formula, space group, theory, remark, formation energy [eV/atom]
Sn2Ag3Ni3, "P-6m2, #187", SevenNet-l3i5 (machine-learned potential), -, 0.04
HfSi5C4Ge2, "P3m1, #156", LDA, doubtful: it includes the strain energy of another functional's geometry, 0.14